First-principles data

fluorinated anatase TiO2(001) slab (F_term = 4.7 nm⁻²) + 6.2 HF nm⁻², 1.28 nm² surface cell; r2SCAN+rVV10 (remark: a rebuilt layer, which a real surface needn't reach; from a provisional projection); F-Ti ICOHP (avg.), added F attached to 2 Ti -3.44 eV; average covalent bond order ICOBI between F and Ti for newly added F bonded to 2 Ti 0.39